First-principles data

1. strontium indium gallium silicide Sr₃InGaSi₂ [Imm2, orthorhombic]: r²SCAN stiffness coefficient c11 112 GPa, stiffness coefficient c12 17.6 GPa, stiffness coefficient c13 22.4 GPa, stiffness coefficient c22 76.4 GPa, stiffness coefficient c23 22.9 GPa, stiffness coefficient c33 93.6 GPa
2. Na2PrDyO4 [I-4m2]: r²SCAN electron effective mass mn* (density of states) 0.41 mₑ, NC (300 K) 6.6e+18 per cm³, ΔE to next CB 0.26 eV, hole mass 1.0 mₑ, DOS effective mass m*_DOS (holes) 5.1 mₑ, Nv at 300 K 2.9e+20 per cm³
3. cobalt vanadium iodide CoVI₆ [C2/m, monoclinic]: r²SCAN+U+rVV10 enthalpy of formation -0.3 eV atom⁻¹
4. holmium technetium oxide Ho₅Tc₂O₁₂ [C2/m, monoclinic]: r²SCAN electron effective mass along b 14 mₑ, conduction-band effective mass at 6° from the a axis 20 mₑ, electron effective mass at 6° from c* 32 mₑ
5. CoSiF6·6H2O [P-1]: HSE06 theoretical energy band gap 5.1 eV
6. Ni3CuGe [Cmcm]: r²SCAN average Bader volume per Ni atom 10.9 Å^3, average Bader volume per Cu atom 10.4 Å^3, average Bader volume per Ge atom 12.8 Å^3
7. LaGa4Al2 [Immm]: r²SCAN V/N 20 A^3/atom
8. barium iridium gallium boride BaIr₂GaB [I4mm, tetragonal]: r²SCAN reflectivity for light of wavelength 450 nm 37 %, reflectivity for light of wavelength 550 nm 39 %, reflectivity for light of wavelength 633 nm 41 %, reflectivity for light of wavelength 650 nm 41 %
9. calcium rhodium oxide CaRh₂O₄ [Fd3̄m, cubic]: r²SCAN average Bader volume per Ca atom 13.6 Å^3, average Bader volume per Rh atom 12.6 Å^3, average Bader volume per O atom 12.1 Å^3
10. SrZnSnSe4 [Ama2]: r²SCAN+rVV10 avg. Bader charge (Sr) 1.56 e, avg. Bader charge (Zn) 0.81 e, avg. Bader charge (Sn) 1.28 e, avg. Bader charge (Se) -0.91 e
11. Y4AuPTe2 [P2/m]: r²SCAN+rVV10 real dielectric function ε1(633 nm) 3.4, Im(ε) at 633 nm 4.4
12. potassium thallium bromide K₄TlBr₅ [I4/m, tetragonal]: r²SCAN+rVV10 splitting of the top two valence bands 1.12 eV
13. Sr2Rh2Ge [C2/c]: r²SCAN electron occupation of the 4d subshell per rhodium atom 8.7, occupied Rh 4d band centre relative to EF -1.99 eV, electron occupation of the 4s subshell per germanium atom 1.6, occupied Ge 4s band centre relative to EF -8.81 eV, electron occupation of the 4p subshell per germanium atom 3.0, occupied Ge 4p band centre relative to EF -3.11 eV
14. intermetallic MgNiPd₄Ga₂ [P4/mmm, tetragonal]: r²SCAN Ni-3d N(EF) per eV per Ni atom 0.40, Pd-4d N(EF) per eV per Pd atom 0.11, Ga-4s N(EF) per eV per Ga atom 0.016, Ga-4p N(EF) per eV per Ga atom 0.22
15. Ba₂LaCr₂TaO₈ [P4/mmm, tetragonal]: r²SCAN+U max. atomic-sphere spin moment ms 2.81 μ_B
16. intermetallic SrCu₂Al₃ [Cmcm, orthorhombic]: r²SCAN plasma energy 3.15 eV, root mean square (RMS) electron velocity on the Fermi surface 5.95 ×10⁵ m/s, product of resistivity and mean free path 32.4 ×10⁻¹⁶ Ω m², minimum plasma energy ħω_p 2.21 eV, maximum plasma frequency 3.64 eV, electrical resistivity times electron mean free path (ρ·λ) for transport along the best axis 25.2 ×10⁻¹⁶ Ω m²